Calculated properties

HISS + one-dimensional multiphonon theory with HSE06 coupling predicts that substitutional cobalt (Co_{Si}) in diamond cubic Si (spin-polarized, total moment 1 μB at charge state 0 and 2 μB at charge state -1) (remark: may be a broken-symmetry spin state; from an extrapolated curve; other routes probably dominate; such values missed their lab check badly, and real capture can be far faster) has a direct multiphonon capture cross-section at 300 K (electron capture at charge 0) of 1e-24 cm² and a direct multiphonon capture cross-section at 300 K (hole capture at charge -1) of 1.9e-22 cm².
r2SCAN+rVV10//rev-vdW-DF2 predicts that adsorbed COOH on Ru(10-15) (remark: the same calculation in rev-vdW-DF2 missed its lab check) has a formation energy (against H2O(g), CH4(g) and H2(g)) of 0.87 eV.
HSE06 ΔSCF on r2SCAN+rVV10 geometries gives an N atom (in C8H24N4Ta; bonded to 2 C and Ta; accepting an H bond from N; one of 4 alike) of the adsorbed product of the step N-H* + Ta(NMe2)5 → N-Ta(NMe2)4* + HNMe2 on β-Si3N4(0001) with 6.0 NH2 and 6.0 NH per nm² (coverage 0.67 per nm²) (remark: not checked against measurements; the product may have lower forms) a core-level N 1s binding-energy shift (relative to N bonded to 2 C and Ta in gaseous Ta(NMe2)5, the mean over its unlike such atoms) of -1.23 eV.
HSE06 on r2SCAN geometries gives an O atom (bonded to 3 In; 3.09 Å from the defect) at interstitial H (charge +1; as a hydroxyl; nearest metals In at 2.5 Å, In at 2.5 Å, In at 3.0 Å, In at 3.0 Å and In at 3.0 Å) in amorphous 5:1:3 indium-gallium-zinc oxide (remark: such values missed their lab check; a learned potential made the glass) a quadrupole coupling C_Q of ¹⁷O of 6.64 MHz.
r2SCAN+rVV10 predicts that N,N'-di-tert-butylacetamidine adsorbed on α-cristobalite SiO2(101) with 4.9 single silanols per nm² (not dissociated, surface concentration 0.61E14 cm-2) has a shortest hydrogen bond (O-H···N, from the surface's H to the acceptor) of 1.56 Å, a largest change in C-N bond length on adsorption of 0.031 Å, a largest change in C-C bond length on adsorption of -0.018 Å and a largest change in C-H bond length on adsorption of -0.012 Å.
PBEsol on HSE06 geometries gives substitutional copper on the titanium site (Cu_{Ti}) in anatase (TiO2) (0 charge state, S = 3/2, near-C2v symmetry) (remark: a lower, rearranged state exists) a net spin on all the Cu atoms of 0.93 electrons, a net spin on all the O atoms of 2.05 electrons and a net spin on all the Ti atoms of 0.03 electrons.
r2SCAN with HSE06 band edges gives Nb on Ge's site in zinc-blende GeSi (space group F-43m) (in the growth that favours it most, with chemical potentials relative to the elements of -1.6 eV for Nb and 0 eV for Ge) (remark: not checked against measurements) a formation energy with Fermi level at valence band top (charge +1) of 4.42 eV, a formation energy with Fermi level at valence band top (charge 0) of 4.63 eV, a formation energy with Fermi level at valence band top (charge -1) of 5.01 eV, a formation energy with Fermi level at valence band top (charge -2) of 6.65 eV and a formation energy with Fermi level in mid gap of 4.47 eV.
r2SCAN meta-GGA predicts that chlorine substituting for aluminum at the Σ9 (221)[1-10] symmetric tilt grain boundary in CsCl-type RuAl (on the Al site under the strongest compression, 1 solute/0.80 nm²) (remark: not checked against measurements) has a segregation energy from a substitutional site in bulk RuAl (negative if bound) of -1.08 eV.
ωB97M-V/SMD//B3LYP-D4 with no outer waters gives the aqueous species Zn(CH4N2O)(H2O)5²⁺ (octahedral, singlet, ligand bound by 1 carbonyl O; ligand, in any protonation state: urea) a HOMO energy of -10.396 eV, a LUMO energy (may be a diffuse state) of 0.345 eV, a continuum solvation energy of -841.6 kJ/mol and a dipole moment (about the center of mass) of 6.50 D.
LAK on r2SCAN geometries gives an O atom (bonded to 2 In and 2 Ga; 2.76 Å from the defect) at an O vacancy (charge +2; the missing O was bonded to 2 In and 1 Ga; nearest metals In at 2.2 Å, In at 2.4 Å, Ga at 2.8 Å, Ga at 3.1 Å and Ga at 3.4 Å) in amorphous In-Ga-O with In:Ga = 1:1 (remark: such values missed their lab check; a learned potential made the glass; includes a lasting rearrangement of the glass) a quadrupole coupling C_Q of ¹⁷O of -2.67 MHz.
RPBE-D3//r2SCAN+rVV10 predicts that fluorinated α-Al2O3(0001) (15.3 bridging F/nm²) with adsorbed CF2 (not dissociated, surface concentration 0.73E14 cm-2) (remark: not checked against measurements) has an adsorption energy (negative if bound) of -0.10 eV.
r2SCAN meta-GGA predicts that trivalent Ge center back-bonded to two Ge atoms and one O atom near the Ge(001)/SiO2 interface (0.6 Å into the Ge from interface 1, total charge +1, reaction: Ge-H + H on an anion → bare Ge + H2) (remark: one path at one site in one model; not checked against measurements) has an energy of the initial state relative to the neutral dangling bond alone, H2 in the gas and a hole at the valence edge of Ge of -0.78 eV.